First-principles data

DD-PBE0 + transition-state theory with r²SCAN prefactors gives an interstitial O2 molecule in amorphous Ga-Zn oxide (Ga:Zn = 1:1) (mean over sites beside voids) (remark: a learned potential made the glass; not checked against measurements; it may sooner change its charge at most sites; a lower hop is often missed; one hop doesn't show how mobile it is) a log10 rate of the lowest-barrier O2 diffusion hop, in s⁻¹, charge state 0, T = 100 °C of -5.1, a log10 rate of the lowest-barrier O2 diffusion hop, in s⁻¹, charge state 0, T = 250 °C of -0.2 and a log10 rate of the lowest-barrier O2 diffusion hop, in s⁻¹, charge state 0, T = 400 °C of 2.6.
r²SCAN + transition-state theory gives one F atom replacing one O atom in a-InGaZnO4 (mean across sites) (remark: a learned potential made the glass; not checked against measurements; a lower hop is often missed; one hop doesn't show how mobile it is) a lg of the lowest-barrier F migration-hop rate in s⁻¹, charge +1, at 100 °C of -10.6, a lg of the lowest-barrier F migration-hop rate in s⁻¹, charge +1, at 250 °C of -3.7 and a lg of the lowest-barrier F migration-hop rate in s⁻¹, charge +1, at 400 °C of 0.1.